1. MgHfO3 in R-3: DFT (PBEsol) (remark: without LO-TO splitting) highest optical phonon frequency at Γ 660 1/cm
2. Sc$_2$PO in #166: MACE-MPA-0 (machine-learned potential) elastic stiffness coefficient c$_{44}$ 73.21 GPa, Poisson's ratio ν$_H$ in the Hill approximation 0.303, longitudinal wave velocity of the polycrystalline aggregate 6.479 km s⁻¹, aggregate shear-wave velocity V$_S$ 3.443 km s⁻¹, Debye temperature from elastic constants 466.1 K